| formula | symmetry | functional | result |
|---|---|---|---|
| Mn2PtO6 | P321 | r2SCAN+U | E_f -1.40 eV atom⁻¹ |
| Cs2SrThO4 | P2/m | r2SCAN shifted to the HSE06 gap | photon energy at which the direct absorption coefficient reaches 1 μm⁻¹ 4.30 eV; theoretical energy difference ΔE (absorption onset minus band gap) 0.60 eV; photon energy at which the direct absorption coefficient reaches 10 μm⁻¹ 5.74 eV; direct-transition absorption coefficient α(589 nm) 0.00 per μm; ideal solar cell efficiency for a 0.5 μm thick absorber with direct absorption only 0.0 % |
| Li2AcInO4 | I-42m | r²SCAN | Li-site Vzz 0.39 ×10²¹ V/m²; η of the EFG at Li 0.00; magnitude of CQ(Li) 0.372 MHz; maximum lithium nuclear quadrupole resonance (NQR) frequency 0.186 MHz; In-site Vzz 0.41 ×10²¹ V/m²; η of the EFG at In 0.00 |
| TaNbCo | Fmmm | r²SCAN | CIELAB lightness 81; CIELAB a* 1; CIELAB b* 2; CIELAB chroma C* 2 |
| BaYAgTe3 | C2/m | r2SCAN+rVV10 shifted to the HSE06 gap | index of refraction at 4° to the a-axis for a wavelength of 589 nm 3.19; refractive index at 589 nm approximately along c* 3.26; refractive index along the b axis at 589 nm 3.28 |
| ScTiB4 | Immm | r²SCAN | volume 9.2 Å³/atom |
| Sr2CrTaO6 | I4/m | r2SCAN+U | volume 12.3 Å³/atom |
| TlYMgBr6 | P-31c | r2SCAN+rVV10 | m*_DOS (electrons) 1.4 m_0; effective density of states at the conduction band edge at room temperature 4.3e+19 per cm³; energy difference between the first and second conduction bands 0.00 eV; mh* 0.90 m_0; hole DOS mass mdh 0.87 m_0; VB effective density of states at room temperature 2e+19 per cm³ |
| Sn6SiO8 | F-43m | r²SCAN | CBM effective mass 0.50 m_0 |
| Pd2ZrGa | Pmmn | r²SCAN | DOS at the Fermi level 0.64 per eV per atom |
| BiFe(BO3)2 | R-3 | r2SCAN+U | ⟨μ_spin(Fe)⟩ including induced moments 5 Bohr magnetons |
| C7H4BrF2NO | P212121 | r2SCAN+rVV10 | volume 11.4 Å³/atom |
| PbNpIrO6 | P-31c | HSE | theoretical smallest direct gap 1.49 eV |
| BaRh | Cmcm | r²SCAN | Ba 5d partial density of states at the Fermi level per eV per Ba atom 0.29; Rh 4d partial density of states at the Fermi level per eV per Rh atom 0.71 |
| K4Ti4OI12 | Cm | r2SCAN+U+rVV10 | compression modulus 17 GPa |
| Li4GeTcO6 | C2 | r2SCAN shifted to the HSE06 gap | index of refraction at 589 nm for light polarized perpendicular to the ab-plane 1.93; refractive index for 589 nm light polarised at an angle of 25° to the b-axis 2.05; index of refraction at 25° to the a-axis for a wavelength of 589 nm 2.10 |